Simulation summary

Formula & Symmetry & Method & V/N [Å^3/atom] \\
\hline
tetragonal Rh$_2$MgCaN$_2$ & P4/mmm & MS-PBEl & 15 \\